DFT results

compound	space group	method	result
Hf2Cu3	I4/mmm	r2SCAN meta-GGA	Fermi-level DOS projected onto Hf 5d orbitals (per eV per Hf atom) 0.85; Fermi-level DOS projected onto Cu 3d orbitals (per eV per Cu atom) 0.097
SrGa2TiO6	C2/c	r2SCAN meta-GGA	E_above_hull 105 meV per atom; cohesive energy per atom 5.59 eV atom⁻¹; ρ 4.40 g/cc